DFT results

| compound | symmetry | system | functional | result |
|---|---|---|---|---|
| Lu$_{2}$UO$_{6}$ | Immm | - | r2SCAN meta-GGA | directionally averaged lattice thermal conductivity κ$_{l}$ at 300 K for a monoisotopic composition (Peierls–Boltzmann equation, r2SCAN) 8.24 W m⁻¹ K⁻¹; r2SCAN BTE 4ph share of heat-carrying phonon scattering at T = 300 K 5 % |
| ZnO2 | Pa-3 | - | r2SCAN meta-GGA | directionally averaged lattice thermal conductivity κ$_{l}$ at 300 K for a monoisotopic composition (Peierls–Boltzmann equation, r2SCAN) 13.15 W m⁻¹ K⁻¹; r2SCAN BTE 4ph share of heat-carrying phonon scattering at T = 300 K 6 % |
| HfZrN$_{2}$Se | P$\bar{3}$m1 | temperature: 300 | r2SCAN meta-GGA | directionally averaged lattice thermal conductivity κ$_{l}$ at 300 K for a monoisotopic composition (Peierls–Boltzmann equation, r2SCAN) 14.11 W m⁻¹ K⁻¹; r2SCAN BTE 4ph share of heat-carrying phonon scattering at T = 300 K 5 %; phonon mean free path at 50% cumulative lattice thermal conductivity at 300 K (BTE, r2SCAN) 36.1 nm |
| Mg$_{3}$Nb$_{6}$O$_{11}$ | P$\bar{3}$m1 | - | r2SCAN meta-GGA | directionally averaged lattice thermal conductivity κ$_{l}$ at 300 K for a monoisotopic composition (Peierls–Boltzmann equation, r2SCAN) 18.36 W m⁻¹ K⁻¹; r2SCAN BTE 4ph share of heat-carrying phonon scattering at T = 300 K 2 % |
| NaZn$_{2}$ScS$_{4}$ | P3m1 | - | r2SCAN meta-GGA | directionally averaged lattice thermal conductivity κ$_{l}$ at 300 K for a monoisotopic composition (Peierls–Boltzmann equation, r2SCAN) 5.89 W m⁻¹ K⁻¹; r2SCAN BTE 4ph share of heat-carrying phonon scattering at T = 300 K 9 % |
| A-lanthanum oxide | - | - | r2SCAN meta-GGA | directionally averaged lattice thermal conductivity κ$_{l}$ at 300 K for a monoisotopic composition (Peierls–Boltzmann equation, r2SCAN) 4.07 W m⁻¹ K⁻¹; r2SCAN BTE 4ph share of heat-carrying phonon scattering at T = 300 K 16 % |
| Na$_{3}$AgO$_{2}$ | Ibam | - | r2SCAN meta-GGA | directionally averaged lattice thermal conductivity κ$_{l}$ at 300 K for a monoisotopic composition (Peierls–Boltzmann equation, r2SCAN) 4.33 W m⁻¹ K⁻¹; r2SCAN BTE 4ph share of heat-carrying phonon scattering at T = 300 K 8 % |
| Rh2S3 | Pbcn | - | r2SCAN meta-GGA | directionally averaged lattice thermal conductivity κ$_{l}$ at 300 K for a monoisotopic composition (Peierls–Boltzmann equation, r2SCAN) 21.41 W m⁻¹ K⁻¹; r2SCAN BTE 4ph share of heat-carrying phonon scattering at T = 300 K 2 % |